DFT results

With DFT-r2SCAN, we obtain for intermetallic Ba2Pd6Bi (space group C2/m) a barium 5p occupation number per atom of 6.0, a Ba 5p-band center vs. EF (occupied states) of -13.25 eV, a palladium 4d occupation number per atom of 9.5, a Pd 4d-band center vs. EF (occupied states) of -2.50 eV, a bismuth 6s occupation number per atom of 1.7 and a Bi 6s-band center vs. EF (occupied states) of -11.37 eV.
Calculations on C14H10ClN3Pd (space group C2/c) with r2SCAN+rVV10 yield a formation energy from the elements of 0.0 eV atom⁻¹.
With DFT-r2SCAN, we obtain for the hafnium zirconium cobalt arsenide Hf3Zr3CoAs2 (space group P-62m) an arsenic 4s occupation number per atom of 1.5, an As 4s-band center vs. EF (occupied states) of -11.75 eV, an arsenic 4p occupation number per atom of 3.7 and an As 4p-band center vs. EF (occupied states) of -3.88 eV.
With DFT-r2SCAN, we obtain for intermetallic La7Ru3 (space group Pnma) a density of states at the Fermi level of 0.83 per eV per atom.